Cs2CoCl4F2 (No. 139) / GGA-PBEsol (remark: doubtful) / mean atomic volume: 26.2 A^3/atom
Sc3Hf2AlRh6 (Immm), -3.6% biaxial strain in the (010) plane, other dimensions held / MACE-MPA-0 (machine-learned potential) / lowest Γ-point phonon frequency excluding acoustic modes (imaginary reported as negative): 90.85 cm-1
CsKCu2Cd2S4 (Cmm2) / GGA-PBEsol / ω_max(Γ) of the simulation cell: 403.6 cm-1
ScPd2Au (No. 123) / HSE / mean density of states in a window of roughly ±0.2 eV centred on E_F: 0.159 states/eV per atom / average Fermi velocity: 5.008 10⁵ m/s
IrPSe (No. 31), on the lattice of IrPTe / MS2 / theoretical minimum direct band gap: 1.578 eV
Sc2Hf2O5Se2 (I4/mmm) / MN15-L / harmonic mean of the directional hole effective masses: 0.556 mₑ
LiHfRhPb (No. 216) / PET-OMAD-S+D3(BJ) (machine-learned potential) / bulk modulus: 139 GPa
HfV4W (No. 216) / GGA-PBEsol / bulk modulus: 203 GPa
D022 VNi3 (I4/mmm), +1.12% shear strain between [100] and [001] / r²SCAN / mean density of states in a window of roughly ±0.2 eV centred on E_F: 0.616 states/eV per atom / average Fermi velocity: 2.906 10⁵ m/s / E_strained − E_unstrained: 0.644 meV/atom / stress in shear: 1.696 GPa
PbCd3Zn2Se6 (No. 8) / r²SCAN+SOC / ΔE_f: -0.69 eV/atom
Ta2Ti3VC3 (No. 156) / PET-OMAD-S (machine-learned potential) / second-order elastic constant C44: 48.01 GPa / polycrystalline Poisson's ratio ν (Hill average): 0.300 / longitudinal sound velocity v_l (polycrystalline): 5.694 km/s / S-wave velocity of the polycrystalline material: 3.045 km/s / elastic Debye temperature θ_D: 433.4 K
Ti2VMo2 (No. 166) / GGA-PBEsol (remark: without LO-TO splitting) / highest optical phonon frequency at Γ: 267 cm-1
HfZr2Co3Zn3In3 (No. 44), +1.5% biaxial strain in the (001) plane, other dimensions held / r²SCAN / E_strained − E_unstrained: 6.264 meV/atom / direction-averaged in-plane stress σ_ip (positive for tension): 4.015 GPa
AgInSn (Amm2) / r²SCAN+SOC / ΔE_f: 0.06 eV/atom
Hf4GeC2P (No. 187) / LAK / mean atomic volume: 15.8 A^3/atom
Pd2In3 (No. 164), +1% uniaxial strain along [11-20] / PET-OMat-S (machine-learned potential) (remark: without LO-TO splitting) / highest optical phonon frequency at Γ: 171 cm-1